Calculated properties

| crystal | symmetry | system | theory | remark | net magnetization [μB/atom] |
|---|---|---|---|---|---|
| hexagonal Mn3Sn | P63/mmc, no. 194 | (0001)-oriented surface, 6.5 Å film | LDA | - | 1.52 |
| delafossite silver chromite | - | (10-10)-oriented surface, 5.2 Å film | PBE | not the ground state | 0.74 |
| trigonal MnFe2 | P-3m1, no. 164 | (0001)-oriented surface, 11.9 Å film | PBEsol | doubtful | 1.35 |
| monoclinic CoCu | P2/m, no. 10 | (001)-oriented surface, 6.1 Å film | RPBE | - | 0.83 |